{"formula": "Pb₅SSe₃Te", "sg": "I4mm", "xc": "LDA", "volume [Å³ per atom]": 28.3}
{"formula": "CaPtNiSi₂", "sg": "I4̄m2", "xc": "PBEsol", "density of states within about 0.2 eV of the Fermi level [states/eV per atom]": 0.569, "shear modulus (Hill average) [GPa]": 48.68, "Young's modulus (Hill average) [GPa]": 129.1, "elastic constant C11 [GPa]": 192.1, "elastic constant C12 [GPa]": 61.72, "elastic constant C13 [GPa]": 100.9}
{"formula": "Sr3Ca3Ag4Zn2", "sg": "C2/m", "xc": "r²SCAN", "energy of formation [eV per atom]": -0.21}
{"formula": "MgGa₂", "sg": "R32", "experiment": "MgGa2 (phase not stated): formation enthalpy = -27.72 kJ/mol (derived from measured fusion and liquid mixing enthalpies, fusion and mixing calorimetry)", "xc": "HSE06", "remark": "doubtful: it includes the strain energy of another functional's geometry", "energy of formation [eV per atom]": -0.04}
{"formula": "GaPSSe₃", "sg": "P1", "xc": "PBEsol", "volume [Å³ per atom]": 24.6}
{"formula": "Cs₃KH₄O₄", "sg": "P1", "xc": "r²SCAN", "calculated smallest direct gap [eV]": 4.364}
{"formula": "LiSnAs", "sg": "P3m1", "xc": "HSE06", "calculated smallest direct gap [eV]": 1.347}
{"formula": "Ti5Ge", "sg": "Cmmm", "xc": "LDA (VWN)", "density of states within about 0.2 eV of the Fermi level [states/eV per atom]": 1.163}
{"formula": "Ca₂RuIrGaSi", "sg": "Pmm2", "case": "+2.25% shear deformation between [010] and [100]", "xc": "PET-MAD-S 1.6 (machine-learned potential)", "energy relative to the unstrained cell [meV/atom]": 2.389, "shear stress [GPa]": 1.621}
{"formula": "Ca₂SSe", "sg": "R3̄m", "case": "-1.5% biaxial strain parallel to (0001)", "xc": "PBEsol", "long-wavelength refractive index (mean over directions)": 2.369, "birefringence (extraordinary less ordinary index)": 0.001}
{"formula": "Mg₂HgZnTe₄", "sg": "Pmm2", "xc": "HSE06", "density [g/cm³]": 5.205, "mean distance to the nearest neighbour [Å]": 2.738, "lattice constant a [Å]": 4.534, "lattice constant b [Å]": 9.069, "lattice constant c [Å]": 6.401, "mean distance from the Mg site to its 4 nearest neighbours [Å]": 2.790}
{"formula": "Bi₂TlO₄F", "sg": "C2/m", "xc": "PBEsol", "volume [Å³ per atom]": 14.5}